Simulation summary

## Zr6FeAl2H10 in P-62c
r²SCAN results
states at the Fermi level: 0.28 per eV per atom

## Ca<sub>3</sub>NiSi<sub>2</sub> in Pnma, No. 62
r²SCAN results
states at the Fermi level: 0.63 per eV per atom